Computed values

With r2SCAN on HSE06 geometries, we obtain for Al on Si's site next to interstitial Cu in alpha-quartz SiO2 in P3221 (charge +1, spin 1/2, about C1 symmetry, nucleus: O with 1 Si at 1.64 Å, 1 Al at 1.81 Å and 1 Cu at 1.86 Å, 1.86 Å from the atom with the most spin) (remark: in a test radical the isotropic part was over 25% off the all-electron value) a ¹⁷O isotropic hyperfine coupling constant of -33.2 MHz and an electron–nuclear dipolar coupling constant T for ¹⁷O (A∥ = A_iso + 2T) of -17.4 MHz.
Calculations on an O vacancy defect neighboring a Ti dopant on a Hf site in monoclinic hafnium(IV) oxide (charge -2, spin 1, on the O site with 4 Hf at a mean 2.20 Å, about C1 symmetry, nucleus: O with 2 Hf at 1.98 to 2.06 Å and 1 Ti at 2.13 Å, 2.13 Å from the atom with the most spin) with r2SCAN on HSE06 geometries (remark: in a test radical the isotropic part was over 25% off the all-electron value) yield a ¹⁷O isotropic hyperfine coupling constant of 1.02 MHz and an electron–nuclear dipolar coupling constant T for ¹⁷O (A∥ = A_iso + 2T) of -0.55 MHz.